Computed values

YPd$_2$Si$_2$ [I4/mmm], (100)-oriented surface, film thickness 12.3 Å; HSE06; DOS near E$_F$ (about ±0.2 eV) 0.520 states/eV per atom
Co$_2$PtNi$_3$ [R$\bar{3}$m]; PET-OMat-S (machine-learned potential); cell volume per atom 11.7 Å^3/atom
ordered Zr$_{0.5}$Ti$_{0.5}$Pd, film with its surfaces parallel to the (110) planes, thickness ≈ 13 Å, indices referred to the ordered cell, Ni substituted for the outermost Pd; PBEsol; DOS near E$_F$ (about ±0.2 eV) 1.002 states/eV per atom
RbHS [R3m], (11$\bar{2}$0)-oriented surface, film thickness 15.5 Å; HSE06; calculated band gap 3.93 eV
BaRhPtIn$_2$ [P4/nmm]; r2SCAN; cell volume per atom 24.0 Å^3/atom
Li$_2$PbO$_3$ [C2/c], (010)-oriented surface, film thickness 4.6 Å; r2SCAN; calculated band gap 1.22 eV
TiIrGe [P-6m2]; HSE06; DOS near E$_F$ (about ±0.4 eV) 0.515 states/eV per atom; G$_H$ 88.64 GPa; polycrystalline Young's modulus (Hill) 234.4 GPa; stiffness matrix element C11 408.1 GPa; stiffness matrix element C12 241.9 GPa; stiffness matrix element C13 82.93 GPa
Cs$_2$Cu$_2$CrTe$_4$ [C2/m]; PBEsol; ΔE$_f$ -0.45 eV/atom
Ga$_2$SnBi$_2$ [I4/mmm], (101)-oriented surface, film thickness 11.2 Å; PBEsol; surface formation energy 0.49 J m-2
Cr3Fe [R-3m], (0001) surface, 6.4 Å film; PBEsol; calculated band gap 0.00 eV
Ti$_3$Ru [Cmcm]; LDA; DOS near E$_F$ (about ±0.4 eV) 1.071 states/eV per atom
AuRhGeSe$_4$ [Imma]; r2SCAN (remark: doubtful: the gap is so narrow that the bands may be inverted); average electron effective mass 0.25 m_e